Compound; Symmetry; System; Functional; Remark; Surface energy γ [J m⁻²]
V4W3Mn; No. 123; (110) slab, film thickness 4.2 Å; DFT (PBEsol); -; 3.22
Ba2IrNiZn6; No. 166; (11-20) slab, film thickness 13.2 Å; r2SCAN meta-GGA; -; 0.97
Ag2CuAl2; R3m; (11-20) surface, 5.7 Å film; SevenNet-l3i5 (machine-learned potential); -; 0.93
In3BiTe; No. 11; (010) slab, film thickness 9.4 Å; r2SCAN meta-GGA; doubtful: it includes the strain energy of another functional's geometry; 0.18
TaMo6; R-3m; (0001) surface, 12.7 Å film; MACE-MPA-0 (machine-learned potential); -; 3.41
CuAlSeTe; Cc; (010) surface, 16.3 Å film; r2SCAN meta-GGA; -; 0.40
In3GaAl2N6; No. 5; (100) slab, film thickness 5.0 Å; r2SCAN meta-GGA; -; 1.95
PtSeTe; No. 11; (010) slab, film thickness 3.9 Å; PET-OMAD-S (machine-learned potential); -; 0.65
InAl3As2Sb2; No. 160; (11-20) slab, film thickness 10.6 Å; HSE06 hybrid DFT; -; 0.59
W3Mo2Ge2Si8; C2/m; (110) surface, 7.8 Å film; HSE06 hybrid DFT; doubtful: it includes the strain energy of another functional's geometry; 2.62
NiGe2; Fm-3m; (311) surface, 8.5 Å film; r2SCAN meta-GGA; -; 1.00
Fe5Sn; No. 12; (100) slab, film thickness 14.3 Å; PET-OMat-S (machine-learned potential); -; 2.05
PdAsO4; No. 109; (110) slab, film thickness 6.9 Å; HSE06 hybrid DFT; doubtful: it includes the strain energy of another functional's geometry; 0.14
SrAuAs; No. 194; (11-20) slab, film thickness 6.7 Å; r2SCAN meta-GGA; -; 0.85
Pb3CdSeTe3; Amm2; (010) surface, 13.2 Å film; HISS; doubtful: it includes the strain energy of another functional's geometry; 0.42
LiRhSe2; No. 164; (10-10) slab, film thickness 13.0 Å; r2SCAN meta-GGA; -; 0.81